DFT results

rev-vdW-DF2 gives the transition state for diffusion of B into the Si-terminated hexagonal MoSi2(10-11) surface (1.4 B atoms per nm², between the lowest-energy surface and subsurface (depth ≤ 2.15 Å) sites) a vibrational frequency of B in the fixed host (lower of two modes across the path) of 381 cm⁻¹ and a vibrational frequency of B in the fixed host (higher of two modes across the path) of 747 cm⁻¹. TASK predicts that an O vacancy near the interface of a Hf0.5Zr0.5O2 and SiO2 bilayer on Si(001), Hf0.5Zr0.5O2 outermost (in the a-Hf0.5Zr0.5O2 film, 1.7 Å past its first interface with SiO2 (interface 2 of the stack), site's bonded neighbours: 3 Hf) (remark: one site in one model; not converged with the cell's size; a lower structure may be missing; the same calculation in HSE06 missed its lab check) has a transition level above valence band of Si (+2/0) of 0.39 eV. r²SCAN on r²SCAN+rVV10 geometries gives a surface O atom (bonded to 3 Cu, and to Si of the adsorbate; 0.1 Å above the adsorbate-free surface's top heavy atom) beside reacted SiCl4 (split into Cl3Si (on Cu and O) and Cl (on Cu)) on bare Cu2O (111) substrate (adsorbed at an areal density of 0.81/nm²) (remark: another termination may be more stable; the surface is metastable, as it has a lower form; includes a rearrangement of the slab; other products may be lower) a Bader charge of O (ground state) of -1.44 e and a Bader charge of O (with the core hole, counting its charge) of -0.90 e. RPBE//r²SCAN+rVV10 gives the reaction Al(CH3COO)3* → Al vacancy + Al(CH3COO)3(g) at a top Al atom (originally bonded to 3 O and 3 F) on α-Al2O3(0001) slab with a fluorinated surface holding 15.3 F per nm² (A = 1.37 nm² per surface cell) (remark: not checked against measurements) a desorption energy of the etch product of -0.22 eV. HSE06+D3(BJ) gives an O dangling bond (backed by two Hf) with Cl in place of the O near the interface of amorphous HfO2 on monolayer MoS2 (1.4 Å from interface 2 on the amorphous HfO2 side) (remark: one site in one model; not checked against measurements) a passivation reaction energy (negative if exothermic) exchanging atoms with Cl2 molecules and O2 molecules (Fermi level at mid-gap of monolayer MoS2) of -0.73 eV. HSE06 on r²SCAN geometries predicts that an O atom (bonded to 2 In and 2 Zn; 2.97 Å from the defect) at an O vacancy holding one H (charge -1; as H on metal; the missing O was bonded to 2 In and 2 Zn; nearest metals Zn at 1.8 Å, In at 2.3 Å, In at 2.4 Å, Zn at 2.7 Å and Zn at 3.6 Å) in non-crystalline In-Zn oxide of metal composition In:Zn = 1:5 (remark: such values missed their lab check; a learned potential made the glass; it may ionize in a larger cell; metals trap two of the electrons, and in HSE06 such forms are almost never as stable as charge +1) has a quadrupole coupling C_Q of ¹⁷O of 2.47 MHz. r²SCAN+rVV10 gives layered hexagonal (held flat) GaN with Mg on 8.33% of the cation sites and Si on 8.33% of the cation sites (clamped to the wurtzite phase's (0001) plane at 0% biaxial strain, one quasi-random Ga40Mg4Si4N48 cell) a mean Bader charge of Ga of 1.70 e, a mean Bader charge of Mg of 1.70 e, a mean Bader charge of Si of 3.14 e and a mean Bader charge of N of -1.82 e. r²SCAN gives a freestanding (10-11) thin film (t = 0.74 nm) of VSi2 [P6222] (16 atomic planes, both surfaces truncated at the Si plane 0.60 Å above the next Si plane, current in the [1-210] direction at 300 K, site-projected within atomic spheres) (remark: magnetic here, unlike the bulk, perhaps spuriously; functionals differ widely on its moments) a share of the ballistic conductance (layer 13 from the top, V/Si) of 13.3 %, a share of the ballistic conductance (layer 14 from the top, Si) of 2.0 %, a share of the ballistic conductance (layer 15 from the top, Si) of 2.3 % and a share of the ballistic conductance (layer 16 from the top, Si) of 1.5 %. LAK on r²SCAN geometries predicts that an O atom (bonded to 2 Ga and 1 Zn at 1.83 to 2.06 Å) in non-crystalline Ga-Zn oxide of metal composition Ga:Zn = 5:1 (sample 6, generated by quenching, no defect introduced) (remark: such values missed their lab check; a learned potential made the glass) has a quadrupole coupling C_Q of ¹⁷O of -3.70 MHz. r²SCAN+rVV10 on rev-vdW-DF2 geometries gives an ordered monolayer of the sulfonic acid C12H26O3S (R-SO3H → RSO3* + ½ H2, R = dodecyl) on bare Ir(111) surface (molecules packed at 3.93 per nm², 1 to a cell) (remark: not checked against measurements; a thicker slab probably binds a little more strongly) a reaction energy per molecule (from the uncoated surface and the gas, negative if favourable) of -2.13 eV. GGA-PBEsol gives the band of the Si-H stretch of SiH bonded to three Mo (one mode per cell) at the reacting site after the step SiH4 → SiH3* + H* on clean Mo(110) surface (A_cell = 1.1 nm²) (remark: the product may have lower forms) a mean length of the stretching bonds of 1.500 Å. r²SCAN+rVV10 predicts that polar orthorhombic (Pca21) Hf0.5Zr0.5O2 with Ba on 6.25% of the cation sites and compensating vacancies on 3.12% of the O sites ((001) film at 0% biaxial strain, one quasi-random Hf15Zr15Ba2O62 cell, single domain, axis 1 the long one and 3 along the polarization as counted from fluorite) (remark: not checked against measurements) has a piezoelectric constant d33,f of a clamped film (along its normal) of -4.80 pm/V. LAK on r²SCAN geometries gives an In atom (bonded to 5 O; 3.55 Å from the defect) at an O vacancy (charge +2; the missing O was bonded to 1 In and 2 Zn; nearest metals Zn at 2.0 Å, Zn at 2.1 Å, In at 2.3 Å, Zn at 3.2 Å and In at 3.6 Å) in non-crystalline In-Zn oxide of metal composition In:Zn = 5:1 (remark: such values missed their lab check, which had only other elements; a learned potential made the glass) a quadrupole coupling C_Q of ¹¹⁵In of -221 MHz. r²SCAN molecular dynamics predicts that the recoil ejection of Al from the surface of initially bare Al(110), then modified (added Cl: 4.4 per nm²) (kick along the outward normal to the Al atom, which has 7 Al-Al and 2 Al-Cl bonds to the surface and lies 2.12 Å below the highest atom, 0.90 nm² cell at 0 K, one trajectory after a recoil of 10.26 eV) has a force pulling the Al back (at 86.51 fs) of 0.16 eV/Å, a force pulling the Al back (at 106.32 fs) of 0.28 eV/Å, a force pulling the Al back (at 123.97 fs) of 0.38 eV/Å and a force pulling the Al back (at 147.08 fs) of 0.39 eV/Å. r²SCAN gives an O atom (bonded to 2 In and 2 Ga; to 1 In and 2 Ga without the defect; 3.95 Å from the defect) at an O vacancy (charge 0; the missing O was bonded to 2 In, 1 Ga and 1 Zn; nearest metals Zn at 1.4 Å, In at 1.8 Å, In at 2.3 Å, Ga at 2.7 Å and Ga at 3.8 Å) in amorphous In-Ga-Zn oxide (In:Ga:Zn = 2:3:1) (remark: not checked against measurements; a learned potential made the glass; with the core hole its sign may differ) an initial-state O 1s binding-energy shift (relative to its element's mean in the defect-free film) of 0.03 eV and an initial-state O 1s binding-energy shift (relative to the same atom without the defect) of 0.25 eV. r²SCAN molecular dynamics gives one impact of a neutral 25 eV Kr atom on bare α-quartz SiO2(0001), closed by siloxane bridges (incident along the normal, aimed at a point 0.1 Å from the highest Si atom, on a line that passes 1.57 Å from O at the top and 1.51 Å from O 0.1 Å below the top, slab at 0 K, depths below the host's highest atom, negative above it) (remark: one trajectory, not a mean) a depth of the projectile (at 106.8 fs) of -1.18 Å and a depth of the projectile (at 147.7 fs) of -1.75 Å. RPBE on rescaled r²SCAN geometries gives a freestanding (100) thin film (t = 0.21 nm) of W2N [I41/amd] (1-atomic-layer slab, [010] transport direction, 300 K) (remark: not checked against measurements) a ballistic conductance per width (Fermi level shifted by -0.2 eV) of 2.11 G₀/nm, a ballistic conductance per width (Fermi level shifted by -0.1 eV) of 1.98 G₀/nm, a ballistic conductance per width (Fermi level shifted by +0.1 eV) of 2.22 G₀/nm and a ballistic conductance per width (Fermi level shifted by +0.2 eV) of 1.87 G₀/nm. rev-vdW-DF2 gives the H-transfer step from adsorbed Rh(CH2CHCH2)2 to the Rh(100) surface, Rh(CH2CHCH2)2* → Rh(CH2CHCH2)(CH2CHCH)* + H* a C-H distance in the transition state (breaking bond) of 1.61 Å, a magnitude of the transition state's imaginary frequency (rigid slab) of 781 cm-1, a net Bader charge on the adsorbate in the transition state of -0.28 e and a zero-point correction to the forward barrier of -0.11 eV. r²SCAN gives Bi_Si at the perfect screw dislocation in Si [Fd-3m] (Burgers vector 1/2⟨110⟩, line along ⟨110⟩, core structure: glide set, reconstructed with a double period, one defect per 15.4 Å of line) (remark: not checked against measurements) a transition level above the bulk valence band (+1/0, at the core) of 0.47 eV. HSE predicts that the manganese-hydrogen pair (Mn(Ga)–H(i)) in GaN (spin magnetic moments of 4 and 5 μB in charge states +1 and 0, respectively) (remark: such barriers missed their lab check, and real ones can be far lower) has a classical capture barrier from the configuration-coordinate curves (electron capture at charge +1) of 0.64 eV, a Marcus capture barrier (electron capture at charge +1) of 0.67 eV and a Marcus capture barrier (hole capture at charge 0) of 0.05 eV. r²SCAN predicts that indium-site niobium in InP (most favourable atomic arrangement for each defect charge) has a transition level above valence band (+2/+1) of 0.16 eV, a pressure coefficient of the transition level's height above the valence band (+2/+1) of -21 meV/GPa and a pressure coefficient of the transition level's depth below the conduction band (+2/+1) of 106 meV/GPa. HSE predicts that an O vacancy near the interface of SiO2 on Si3N4 (model 2) (4.2 Å deep in the a-SiO2 layer measured from interface 1, bonded to 2 Si) (remark: one site in one model; this method missed its lab check) has an isotropic Si-29 hyperfine coupling of the atom with the most spin (charge state +1) of -1084.7 MHz. r²SCAN+rVV10 predicts that a shorted capacitor of tetragonal (P4mm) BaTiO3 (001) between Al(001) electrodes (16 cation planes thick, ending in TiO2 below and BaO above, fcc Al strained to fit the film, started as one domain, polarized away from the top interface, planes counted from the interface that the polarization points away from) (remark: not checked against measurements; an electrode reconstructed) has an out-of-plane polar cation-anion offset in cation plane 7 of 0.12 Å, an out-of-plane polar cation-anion offset in cation plane 8 of 0.13 Å, an out-of-plane polar cation-anion offset in cation plane 9 of 0.10 Å, an out-of-plane polar cation-anion offset in cation plane 10 of 0.11 Å, an out-of-plane polar cation-anion offset in cation plane 11 of 0.07 Å and an out-of-plane polar cation-anion offset in cation plane 12 of 0.06 Å. r²SCAN+rVV10 predicts that the band of the rock of CH3 bonded to Si (mixed with the antisymmetric Si-C stretch of CH3 bonded to Si; the 2nd highest in wavenumber of 3 such; 2 modes per cell) at the reacting site after the step SiMe3(NMe2) → SiMe3* + NMe2* on β-Ga2O3(010) with no adsorbed species (A_cell = 1.4 nm²) (remark: not checked against measurements; the product may have lower forms) has an infrared intensity (per cell, field normal to the surface) of 3.8 km/mol.